Within r2SCAN, a neutral Cd vacancy in RaCdSbF (P4/nmm) (32-atom cell, from the pure elements) (remark: doubtful) is found to have a formation energy of 1.28 eV. Within r2SCAN+rVV10, a neutral V(Se) center (site 3 of 4) in trigonal W₂CrSe₄Te₂ (P3m1) (36 atoms per supercell, pure elements as reference) (remark: doubtful) is found to have a formation energy of 2.66 eV. A neutral V(O) center (next to 1 Hf and 2 Sn) in tetragonal HfSn₂GeO₈ (P4̄m2) (24 atoms per supercell, pure elements as reference) was studied in r2SCAN-L, where its formation energy equals 4.19 eV. Within TM, a neutral Hᵢ center in hexagonal Ti₅P₃ (P6₃/mcm) (32-atom cell, P-rich growth conditions) (remark: doubtful: it includes the strain energy of another functional's geometry) is found to have a formation energy of -0.53 eV. Within r2SCAN, a neutral V(Pt) center in trigonal Ba₆Pt₂Au (P3̄1m) (27 atoms per supercell, pure elements as reference) (remark: doubtful) is found to have a formation energy of 2.13 eV. Within PBEsol, a neutral V(K) center in rhombohedral KNa₂Au₃As₂ (R3̄m) (32 atoms per supercell, pure elements as reference) is found to have a formation energy of 1.81 eV. A neutral Se vacancy (site 1 of 4) in a sheet of Sn3GeS4Se4 (36-atom cell, from the pure elements) was studied in PBEsol, where its formation energy equals 0.99 eV. Within PBEsol, a neutral Ca-on-Pd antisite (5-fold site) in Ca2Pd3AgSb4 (P-4m2) (30-atom cell, from the pure elements) is found to have a formation energy of 1.32 eV.